Q: What does HSE06 ΔSCF on r²SCAN geometries give for C on O's site next to interstitial H in HfZrO4 in Pc (polar orthorhombic phase, Hf and Zr in alternate (001) planes, charge +1, on the O site with 2 Zr at 2.04 to 2.16 Å and 1 Hf at 2.13 Å, atom: Zr with 6 O at 2.03 to 2.27 Å and 1 C at 2.12 Å, 2.1 Å from the defect) (remark: such values missed their lab check, which had only other elements)?
A: The Zr 3d core-level binding energy shift from the defect-free crystal is -0.86 eV.

Q: What does ωB97M-V/C-PCM//B3LYP-D4 give for aqueous-phase scission by HCl of the In–O linkage in the [In(OH)3–OSi(OH)3]⁻ cluster representing a silicate of indium (3 additional explicit water molecules, 1 M pre-associated etchant, alternative to the lowest pathway found, incoming group binds to the metal first) (remark: this method missed its lab check; the metal has fewer neighbors than in many solids, so may react far more easily than its film; the metal may hold too few waters; ωB97M-V's barriers on metals are below measured ones; forms with a further bridge, which can be much lower, were left out)?
A: The largest free energy barrier at 25 °C measured from the reactants or any preceding minimum is 41.5 kJ/mol.

Task: estimate the RPBE//rev-vdW-DF2 result for the reaction Al(N(CH3)2)(Me-amd)* → Al(Me-amd)* + N(CH3)2* on Al-terminated θ-CuAl2(001) (Me-amd: N,N'-dimethylacetamidinate) (remark: this method puts whole depositions too far uphill).
Answer: reaction energy for separately adsorbed reactants and products 0.10 eV

Q: What does r²SCAN+rVV10 give for the reaction MoF6 → MoF5* + F* on amorphous Al2O3 with 7.2 F per nm² (1.11 nm² cell) (remark: this method missed its lab check on barriers; one patch of a glass that a learned potential made; the slab has a lower form)?
A: The apparent activation energy relative to the separated reactants is -2.06 eV.

Q: What does r2SCAN give for Fe_Sc at the (111) APB in scandium trialuminide in Pm-3m, No. 221 (R = 1/2[1-10]) (remark: not checked against measurements; the reference site may not be converged)?
A: The segregation energy at the site closest to the fault plane (negative = bound) is -0.629 eV and the Δγ per 1% of sites (dilute random solution estimate) is -7.3 mJ/m².

Q: What does non-spin-polarized r²SCAN+rVV10//rev-vdW-DF2 give for the reaction CH3NH* → CH3N* + H* on ε-TaN(10-11) (remark: the same calculation in rev-vdW-DF2 missed its lab check; these minima needn't be the lowest)?
A: The intrinsic forward barrier from the minimum immediately before the transition state is 0.722 eV and the reverse barrier height measured from the first local minimum past the saddle point is 0.772 eV.

Q: What does DLPNO-CCSD(T)/CBS//B3LYP-D4 plus ωB97M-V/SMD solvation give for the cleavage of the Si–Si bond in the Si cluster model SiH2(OH)-SiF3 by aqueous OH⁻ (with 3 extra explicit water molecules and 1 M etchant, via a direct route with no adduct, other than the lowest route identified) (remark: this method missed its lab check)?
A: The largest free energy barrier at 25 °C measured from the reactants or any preceding minimum is 66.4 kJ/mol.

Task: estimate the B2GP-PLYP-D3(BJ)//ωB97X-D3(BJ) result for the gas-phase dissociative ionization e⁻ + Zr(SiH3)(OMe)3 → Zr(OMe)3 + SiH3⁺ + 2 e⁻ (remark: not checked against measurements).
Answer: Eth (thermochemical, 0 K) 10.72 eV

Task: estimate the detailed balance with unit sticking on optB88-vdW//rev-vdW-DF2 result for CH3CH(CH3)CH3/Ru(0001) (remark: the same calculation in rev-vdW-DF2 missed its lab check on binding energies).
Answer: common logarithm of the desorption rate coefficient k_des in s⁻¹ at 200 °C 8.9, common logarithm of the desorption rate coefficient k_des in s⁻¹ at 300 °C 10.0 and common logarithm of the desorption rate coefficient k_des in s⁻¹ at 400 °C 10.7

Q: What does HSE06 give for an As-for-Se substitution (As_{Se}) in cadmoselite (cadmium selenide) (remark: unreliable, as a larger cell changes the relaxation energy greatly; not checked against measurements)?
A: The average vibrational quantum for electron capture by a centre of charge 0 is 19 meV.

Q: What does PBEsol give for ytterbium-doped AlN, hexagonal BN-like polymorph with planarity enforced, 33.3% cation-site doping (zero external stress, random alloy modelled by one Al32Yb16N48 SQS) (remark: the same calculation in HSE06 missed its lab check; 4f levels left out)?
A: The theoretical band-gap energy (counting any defect levels) is 1.5 eV.

Task: estimate the PBEsol ΔSCF on r²SCAN+rVV10 geometries result for a Zr atom (in a molecule with no bond to the surface; bonded to 4 N) of intact adsorbed Zr(NEtMe)4 on am-SiO2 with a surface concentration of 4.1 Si-CH3 moieties per nm² (at a coverage of 0.69/nm²) (remark: its lab check passed, but had no case like this; one small patch, and a learned potential made the glass; its calibration, in a metal, may not carry over; less sure for a transition metal in a compound).
Answer: binding energy Eb of the zirconium 3d5/2 level with respect to the vacuum level of the surface without adsorbates (calibrated to one measured line) 184.19 eV

Task: estimate the rev-vdW-DF2 with HSE06 band edges result for interstitial Mo in α-Ga2O3 in R-3c (with the pure elements as reservoirs) (remark: a lower state may be missing; an unsure finite-size correction; the guest may have taken a host atom's site; not checked against measurements).
Answer: ΔHf (EF = E_VBM + Eg/2) 1.63 eV and defect charge state q (EF at midgap) 4 e

Q: What does r²SCAN+rVV10 give for a C atom (bonded to 3 H and O; C-O 1.45 Å; one of 2 alike) of intact adsorbed Hf(OMe)4 on p(2×1)-O/Mo(110) (0.5 ML, threefold hollow) (at a coverage of 0.89/nm²)?
A: The min. C-H bond distance is 1.09 Å, the longest C–H bond length is 1.10 Å and the height above the topmost non-hydrogen atom of the adsorbate-free surface is 1.7 Å.

Task: estimate the rev-vdW-DF2//r²SCAN+rVV10 result for the reaction Cl* + H* → HCl(g) (recombinative desorption) at the two atoms of one dimer (Si-Cl and Si-H) on otherwise H-covered Si0.5Ge0.5(001)-2×1, strained to the lattice of Si (−2.0%) (2.36 nm² cell) (remark: not checked against measurements; one random arrangement of the alloy).
Answer: E_rxn to fully separated products 2.71 eV, E_rxn, adsorbed final state, no desorption 2.48 eV and desorption energy E_des (gaseous product) 0.23 eV

Q: What does HSE06 on r²SCAN geometries give for an O atom (bonded to 1 In, 1 Ga and 1 Zn; 3.10 Å from the defect) at an O vacancy (charge +2; the missing O was bonded to 1 Ga and 2 Zn; nearest metals Zn at 1.9 Å, Zn at 2.1 Å, Ga at 2.6 Å, Ga at 3.1 Å and Zn at 3.2 Å) in amorphous 1:1:2 indium-gallium-zinc oxide (remark: such values missed their lab check; a learned potential made the glass)?
A: The ¹⁷O NMR quadrupolar coupling parameter C_Q is 4.68 MHz.

Task: estimate the r²SCAN+rVV10 result for wurtzite Al0.67Sc0.33N containing 8.33 at.% boron relative to total cations ((0001) film, biaxial strain ε = +3%, one quasi-random cation arrangement in an Al28Sc16B4N48 cell).
Answer: mean Z*⊥(N), perpendicular to c -2.77 e and average Born effective charge of N along the c axis -3.05 e

Task: estimate the rev-vdW-DF2 result for HCl adspecies on the Si termination of tetragonal MoSi2(112).
Answer: adsorption-induced change in zero-point energy 0.02 eV, adsorbate net charge from Bader charge analysis -0.08 e, adsorption-induced work function shift Δφ for a surface area of 1.24 nm² per adsorbate 0.27 eV and upper end of the adsorbate's harmonic vibrational spectrum 2506 1/cm

Q: What does r2SCAN give for molybdenum phosphide in P-6m2, No. 187 (WC-type phase, stretched in the [2-1-10] direction under uniaxial stress conditions)?
A: The shortest interatomic distance d(Mo–P) at the highest stress for pairs that were neighbours before straining is 2.43 Å and the maximum Mo–P bond length at peak stress (bonds as defined in the unstrained crystal) is 2.54 Å.

Task: estimate the HSE06 on r²SCAN geometries result for a Ga atom (bonded to 4 O at 1.81 to 1.95 Å) (the higher in coupling of 2 such) in amorphous InGaZnO4 with a low mass density of 4.75 g cm⁻³ (pristine, quenched model 4) (remark: such values missed their lab check; a learned potential made the glass).
Answer: ⁷¹Ga QCC (C_Q) 25.1 MHz

Task: estimate the HSE06 result for a B-for-Si substitution adjacent to a P-for-Si substitution (B_{Si}–P_{Si}) in beta-silicon nitride in P63/m, No. 176 (charge +1, spin 1/2, about C1 symmetry, nucleus: N with 3 Si at 1.74 Å, 2.83 Å from the atom with the most spin).
Answer: atomic p spin population ρp (PAW sphere) 0.064 electrons

Q: What does PBE0-D3(BJ)//ωB97X-D3(BJ) give for the gas-phase ion-pair formation e⁻ + CFCl2Br → CFClBr⁺ + Cl⁻ + e⁻ (remark: not checked against measurements)?
A: The Eth (thermochemical, 0 K) is 7.69 eV.

Task: estimate the rev-vdW-DF2 result for Si occupying a single Nb vacancy 1.2 Å below the NbSi2(10-12) surface with Si termination (Si does not stay on-site when relaxed).
Answer: height h of Si above the top atoms of the bare surface 0.02 Å, off-site relaxation distance of silicon 2.06 Å, distance d(Si–Si) to the nearest Si 2.29 Å, Si–Nb nearest-neighbour distance 2.56 Å, Bader net atomic charge Q(Si) -0.11 e and largest atomic displacement in the host lattice 1.12 Å

Task: estimate the optB88-vdW//rev-vdW-DF2 result for the reaction W(CH3C(CH2)(CH3)N)((CH3)3CN)* → W((CH3)3CN)* + CH3C(CH2)(CH3)N* on Si-terminated tetragonal WSi2(112) (remark: the same calculation in rev-vdW-DF2 missed its lab check; the saddle has no imaginary mode on a rigid slab).
Answer: Ea from the adsorbed reactant 1.69 eV